Calculated properties

compound, space group, system, method, remark, result
"hydroxylated monoclinic HfO2(-111), with 2.3 terminal OH and 2.3 bridging OH per nm²", -, "O atom (bonded to H and C, and to Hf of the surface; donating 2 H bonds to O) of intact adsorbed 2,2,6,6-tetramethyl-3,5-heptanedione (enol), coverage 0.57 per nm²", r²SCAN+rVV10, "at best metastable, as a reacted form is lower", d(O–H) 1.00 Å; d(O–C) 1.33 Å; length of the O-Hf bond to the substrate 2.63 Å; d_min(H···O) as H-bond donor 1.73 Å; height h above the top non-H atom of the adsorbate-free slab 0.7 Å
elementary step RuCl2(CO)3* → RuCl2(CO)2* + CO* on Ru(0001) at an Cl precoverage of 3.9 nm⁻², -, surface cell area 1.02 nm², RPBE//rev-vdW-DF2, "the layer rearranges into a higher form than its reference, and a lower one may exist; the saddle has no imaginary mode on a rigid slab", "intrinsic activation energy of the surface step, from the adsorbed reactant 0.33 eV"
N_O near the a-HfO2/a-InGa3Zn2O8 interface, -, "interface 1, depth 2.3 Å into a-InGa3Zn2O8, CN(Ga) = 2, CN(In) = 1", hybrid DFT (HSE06), one site in one model; the glass itself may hold the carrier; includes a wider rearrangement of the stack; not converged with the cell's size; its depth differs with its charge; this method missed its lab check; includes rebonding, configuration-coordinate difference ΔQ between the +4 and +1 charge states 34.9 amu^½ Å
bond-breaking step N2H4* → NH2NH* + hydrogen adatom on rhodium (111) with a preadsorbed PF3 density of 3.0 nm⁻², -, surface cell area 1.01 nm², RPBE//rev-vdW-DF2, any barrier to entering the layer is left out, TS energy vs. gas-phase reactant 0.28 eV
"hydroxylated MgO(111), with 13.1 bridging OH per nm²", -, "band of the C-H stretch of CH3 bonded to N (mixed with the antisymmetric C-H stretch of CH3 bonded to N; the 2nd highest in wavenumber of 3 such; 5 modes per cell) at the reacting site after the step O-H* + Hf(NMe2)4 → O-Hf(NMe2)3* + HNMe2, cell area 0.9 nm²", DFT-PBEsol, such values missed their lab check in r2SCAN+rVV10; the product may have lower forms, intensity-weighted average harmonic wavenumber 2867 cm⁻¹
amorphous In-Ga-Zn oxide (In:Ga:Zn = 1:3:2), -, "O atom (bonded to 1 In, 1 Ga and 1 Zn; to 1 In, 2 Ga and 1 Zn without the defect; 2.73 Å from the defect) at an O vacancy with one H 2.6 Å away (charge -1; as H on metal; the missing O was bonded to 1 Ga and 3 Zn; the metals nearest to the vacant site are Ga at 1.5 Å, Zn at 1.7 Å, Zn at 1.8 Å, Zn at 3.0 Å and Ga at 3.3 Å)", DFT (r2SCAN), "such values missed their lab check; a learned potential made the glass; metals trap two of the electrons, and in HSE06 such forms are almost never as stable as charge +1; the sign means little, as η is near 1", ¹⁷O quadrupolar coupling constant C_Q 1.41 MHz; η_Q 0.94
"amorphous multicomponent oxide with In, Ga and Zn cations in a mole ratio of 2:3:1", -, "O atom (bonded to 2 In and 2 Ga; 3.56 Å from the defect) at interstitial H (charge -1; as H on metal; nearest metals Ga at 1.7 Å, In at 1.9 Å, Ga at 2.8 Å, Ga at 3.0 Å and Ga at 3.0 Å)", DFT (r2SCAN), such values missed their lab check; a learned potential made the glass; usually not the lowest form at this charge, ¹⁷O quadrupolar coupling constant C_Q 3.21 MHz; η_Q 0.48
α-cristobalite SiO2(101) with 4.9 single silanols per nm², -, "gain peak (mostly the O-H stretch of OH bonded to Si) in the infrared difference spectrum (after less before, reacting groups only, field normal to the surface, 20 cm-1 line width) of the step O-SiMe3* + SiH2Cl2 → O-SiH2Cl* + SiMe3Cl (earlier: SiMe3(NMe2) binds at O-H and loses NMe2 as HNMe2), 1.6 nm² cell", r²SCAN+rVV10, such values missed their lab check in r2SCAN+rVV10; the product may have lower forms, harmonic vibrational frequency 3834 cm⁻¹
"three-step thermal ALD process for Mo2N with a MoO2Cl2 dose, a H2 dose and a NH3 dose, in that order, on Mo/N-terminated β-Mo2N(001)", -, "doses: 10 Pa for 2 s then 100 Pa for 10 s then 100 Pa for 10 s, with 5 s purges", a mean-field microkinetic model on RPBE//rev-vdW-DF2 (worse than guessing on published processes), "this model missed its lab check; the model lacks some of a nitride's states, so a lack of growth may be false; saturation is unsure, as dense layers rebuild the surface; no growth of Mo2N; that may be false, as this functional puts deposition too far uphill", net Mo gain per ALD cycle at a substrate temperature of 100 °C 0.00 atoms/nm²; net N gain per ALD cycle at a substrate temperature of 100 °C 0.00 atoms/nm²; net Mo gain per ALD cycle at a substrate temperature of 200 °C 0.00 atoms/nm²; net N gain per ALD cycle at a substrate temperature of 200 °C 0.011 atoms/nm²; net Mo gain per ALD cycle at a substrate temperature of 300 °C 0.019 atoms/nm²; net N gain per ALD cycle at a substrate temperature of 300 °C 0.019 atoms/nm²
organosilicate glass (SiCOH) with 25% of its bridges as Si-CH2-Si (Si32C16O48H32 model), -, "reaction Si-O + CH3OH → Si-OCH3 + H-O of one molecule with one Si-O bond, representative scissile bond of 1.62 Å, attacked Si center bearing 3 O and 1 C, departing O 2-fold coordinated by Si with a bond angle of 133°", rev-vdW-DF2 on r²SCAN+rVV10 geometries, not checked against measurements; the glass is a bond-switching model, pre-reaction complex (PRC) formation energy from the free gas molecule and the empty glass host -0.66 eV
Si2N2O, -, "N PKA, sinoite structure, axes c < b < a, PKA bonded to 3 Si, 200-atom supercell, 0 K, recoil about 3° off the line of one of its bonds, towards that neighbour, 3° from the nearest bond direction, 167° from the c axis, impact parameter 0.1 Å to the Si atom 1.7 Å ahead, single trajectory at 74 eV PKA energy", PBEsol on r²SCAN geometries, not checked against measurements, maximum potential energy along the trajectory relative to the perfect crystal 51.41 eV
reaction Al(CH3CH(CH2)CH3)(acac)* → Al(acac)* + CH3CH(CH2)CH3* on Al/Cu-terminated η2-CuAl(001) (axes b < c < a), -, acac: acetylacetonate, rev-vdW-DF2, "the barrier may be too low, as DFT didn't follow the whole path; a much lower path may exist", "length of the breaking Al-C bond in the transition state 2.86 Å; ν_imag of the transition state (magnitude, slab frozen) 50 cm⁻¹; transition-state net Bader charge of the adsorbate -0.79 e; ZPE correction to E_a,fwd -0.04 eV"
hydroxylated alpha-Al2O3 (0001) carrying 15.3 × 10¹⁴ bridging OH/cm², -, "band of the Al-O stretch of OH bonded to two Al (mixed with the symmetric Mo-F stretch of F bonded to Mo; 3 modes per cell) at the reacting site after the step O-H* + MoF6 → O-MoF5* + HF, cell area 1.4 nm²", DFT-PBEsol, the product may have lower forms, d_avg of the bonds involved in the stretching mode 1.811 Å
clean Mo(110) surface, -, "band of the antisymmetric C-H stretch of CH2 bonded to C and Ru (2 modes per cell) at the reacting site after the step Ru(dmbd)(CO)3 → Ru(dmbd)(CO)2* + CO* (dmbd = 2,3-dimethylbutadiene), cell area 1.1 nm²", rev-vdW-DF2, the product may have lower forms, d_avg of the bonds involved in the stretching mode 1.094 Å
"single H2 molecule + free-standing monolayer h-BN with an 16-atom, four-ring pyrene-shaped pore and 10 rim atoms each terminated by one H", -, "upper-side physisorption minimum, relaxed defect with inequivalent faces (one labelled upper)", HSE06-D3(BJ) on r²SCAN+rVV10 geometries, -, calculated Γ-point band gap (122-atom sheet supercell) 5.76 eV
bond-breaking step Ir(CH2CHCH2)(CO)3* → Ir(CH2CHCH)(CO)3* + hydrogen adatom on iridium (211) with a preadsorbed CH2CHCH2 density of 2.2 nm⁻², -, surface cell area 1.82 nm², RPBE//rev-vdW-DF2, -, TS energy vs. gas-phase reactant -0.16 eV
bare GaAs(111)A-(2×2), -, "reaction Al(CH3)3(g) → Al(CH3)2* + CH3* (dissociative adsorption; Al(CH3)2 goes to the As atom and CH3 to the Ga atom) at two bonded surface atoms (bare Ga and bare As), 1.66 nm² surface cell", transition-state theory on rev-vdW-DF2//r²SCAN+rVV10, r2SCAN+rVV10 missed its lab check on barriers, log10 of the gas-surface reaction rate in s⁻¹ per free site at a reactant gas pressure of 1 Torr and 400 °C 1.8; log10 of the gas-surface reaction rate in s⁻¹ per free site at a reactant gas pressure of 1 Torr and 550 °C 1.4; log10 of the gas-surface reaction rate in s⁻¹ per free site at a reactant gas pressure of 1 Torr and 700 °C 1.1; log10(k/s⁻¹) from the adsorbed state at 400 °C 11.4; log10(k/s⁻¹) from the adsorbed state at 550 °C 11.6; log10(k/s⁻¹) from the adsorbed state at 700 °C 11.8
interstitial H in amorphous Ga-Zn-O with an Ga/Zn atomic ratio of 1/1, -, "sample #3, 162 atoms", HSE06 (relaxed in HSE06) + transition-state theory with r²SCAN prefactors, "a learned potential made the glass; the activation energy is too high, to judge by measurements", "log₁₀(D₀ / cm² s⁻¹) for charge state +1, 100–400 °C -0.3"
RuTi, Pm-3m, "F migration by the interstitial mechanism, under 1 bar each of HF and H2, as if the solution stayed dilute and no compound formed", PBEsol + harmonic transition-state theory on rescaled r²SCAN geometries and vibrations, not checked against measurements, log10 permeability in atoms/(m·s) at 100 °C -40.2; log10 permeability in atoms/(m·s) at 400 °C -14.5; log10 permeability in atoms/(m·s) at 800 °C -2.5
"Ga dangling bond (backed by three N) after H addition, near the interface of SiO2 on the polar faces of GaN", -, "0.6 Å inside GaN from interface 1, SiO2/GaN on the (0001) Ga face", HISS, one site in one model; a lower structure may be missing; a form with H as a separate proton is probably lower; not checked against measurements, "H binding energy at fixed charge state q = 0 (free-atom reference, positive = bound) 3.42 eV; binding energy relative to an isolated H atom (positive if bound) with the Fermi level at the valence band maximum of GaN 0.01 eV"
intermetallic NbAl3, I4/mmm, "D022 structure, uniaxial tension along [100] at a constant hydrostatic pressure of 8 GPa, all other stress components relaxed, stress and strain measured from the hydrostatic state", RPBE, past the first instability in r2SCAN, true stress at 14.5% tensile strain 24.1 GPa; true stress at 15% tensile strain 23.8 GPa; true stress at 15.6% tensile strain 23.3 GPa; true stress at 16.2% tensile strain 22.0 GPa; true stress at 17.5% tensile strain 2.72 GPa
interstitial O in the near-interface region of the Al2O3/Al0.25Ga0.75N(0001) system, -, "3.8 Å into a-Al2O3 from interface 1, Ga-face Al0.25Ga0.75N(0001)/a-Al2O3, bonded to 2 Al + 1 O for q = 0, to 3 Al for q = -2", hybrid DFT (HSE06), one site in one model, "total spin magnetic moment (q = 0) 0.00 μB; shortest interatomic distance from the O atom to a bonded neighbor, O, charge state 0 1.456 Å; IAO charge on the oxygen atom (q = 0) -0.43 e"
gaseous CF2, -, name: difluorocarbene, binary-encounter-Bethe (BEB) theory on G0W0 levels//ωB97X-D3(BJ), not checked against measurements, Maxwellian-averaged ionization rate coefficient at an electron temperature of 2 eV 2.1e-17 m³/s; Maxwellian-averaged ionization rate coefficient at an electron temperature of 3 eV 2.5e-16 m³/s; Maxwellian-averaged ionization rate coefficient at an electron temperature of 5 eV 2.3e-15 m³/s; Maxwellian-averaged ionization rate coefficient at an electron temperature of 10 eV 1.7e-14 m³/s
"amorphous multicomponent oxide with In, Ga and Zn cations in a mole ratio of 4:1:1", -, "Zn atom (bonded to 4 O; 3.20 Å from the defect) at interstitial H (charge +1; as a hydroxyl; nearest metals Ga at 2.3 Å, Ga at 2.6 Å, In at 2.7 Å, Zn at 3.2 Å and In at 3.2 Å)", LAK on r²SCAN geometries, "such values missed their lab check; a learned potential made the glass; the sign means little, as η is near 1", ⁶⁷Zn quadrupole coupling C_Q (eQV_zz/h) -17.3 MHz